Calculated properties

| formula | case | theory | result |
|---|---|---|---|
| Ru substituting for Al at the Σ3 (112)[1-10] symmetric tilt grain boundary in CsCl-type RuAl | 4.59 solute atoms per nm² | r2SCAN | minimum Ru-Ru distance 2.55 angstrom; shortest Ru–Al interatomic distance 2.99 angstrom; Bader charge on the ruthenium solute -0.07 e; additional expansion perpendicular to the boundary plane vs. the clean boundary 0.07 angstrom |
| the (11-21)[1-100] symmetric tilt grain boundary in hcp Ru | - | r2SCAN | minimum Ru-Ru distance 2.52 angstrom |